DFT results

Within r2SCAN meta-GGA, an O atom (bonded to 1 In and 3 Zn; 3.22 Å from the defect) at an O vacancy holding one H (charge -1; as H on metal; the missing O was bonded to 2 In, 1 Ga and 1 Zn; nearest metals Zn at 1.6 Å, Ga at 2.2 Å, In at 2.4 Å, Ga at 3.1 Å and In at 3.3 Å) in amorphous InGaZnO4 (remark: not checked against measurements; a learned potential made the glass; metals trap two of the electrons, and in HSE06 such forms are almost never as stable as charge +1; without the cell's charged background, about 0.2 eV higher per unit of positive charge; with the core hole its sign may differ) is found to have an initial-state O 1s core-level binding energy shift relative to the O average in the defect-free film of 0.20 eV and an initial-state ΔBE(O 1s) vs. the same atom without the defect of 0.10 eV.